First-principles data

PBE gives H in the Al matrix with 10000 ppm Sc solute at a temperature of 105 °C an E_bind (trap) of 0.223 eV. LDA predicts that H in the W matrix with 20 ppm Ti solute at a temperature of 320 °C has an E_bind (trap) of 0.299 eV, a log10 of the apparent diffusion coefficient in m²/s of -8.331, a log₁₀ of the apparent Sieverts' constant KS in mol/(m³·√Pa) of -6.16 and a log10 permeability (mol/m/s/Pa^0.5) of -14.50. PBE predicts that H in W with 20 ppm Hf at 270 °C has an E_bind (trap) of 0.239 eV.